First-principles data

Compound  Space group  System  Method  Result
RbNaMgP₂O₇  Cmc2₁  conduction-band electrons  HSE06 + SOC  Seebeck coefficient at 600 K (doping 1e+18 per cm³) -508 μV/K; Seebeck coefficient at 600 K (doping 1e+19 per cm³) -312 μV/K; Seebeck coefficient at 600 K (doping 1e+20 per cm³) -134 μV/K
CdSnAsP  I2₁2₁2₁  -  r²SCAN and r²SCAN+rVV10  highest polar longitudinal frequency 336 cm-1